Q: What does LAK give for AlB2-type ScB$_2$ (remark: not checked against measurements)?
A: The product ρλ of resistivity and mean free path (constant mean free path, along a) is 10.2 ×10⁻¹⁶ Ω m², the product ρλ of resistivity and mean free path (constant mean free path, along c) is 12.1 ×10⁻¹⁶ Ω m² and the product ρλ of resistivity and mean free path (constant mean free path, averaged over directions) is 10.8 ×10⁻¹⁶ Ω m².

Task: estimate the RPA result for the Σ3 (112)[1-10] symmetric tilt grain boundary in diamond-cubic Si (remark: not checked against measurements; a coarse k-mesh; a lower structure may exist).
Answer: grain boundary energy 0.492 J/m²

Q: What does r2SCAN+rVV10 give for polar orthorhombic (Pca21) Hf0.5Zr0.5O2 ((111) film at +3% biaxial strain, one quasi-random Hf16Zr16O64 cell) (remark: not checked against measurements)?
A: The mean static permittivity (at fixed strain) is 27.6, the static permittivity normal to the film (at fixed strain) is 25.6, the mean optical permittivity is 4.87, the static permittivity along the long axis a (at fixed strain) is 21.6, the static permittivity along b (at fixed strain) is 30.0 and the static permittivity along the polar axis c (at fixed strain) is 31.3.

Task: estimate the HSE06 hybrid DFT result for Ba4 Bi3 [I$\bar{4}$3d] (relaxed using the r2SCAN functional) (remark: without dispersion, so weakly bound layers or chains may lie too far apart).
Answer: ballistic conductance per area (across the (001) plane) 0.174 ×10¹⁵ S/m², ballistic conductance per area (across the (110) plane) 0.167 ×10¹⁵ S/m² and ballistic conductance per area (across the (111) plane) 0.167 ×10¹⁵ S/m²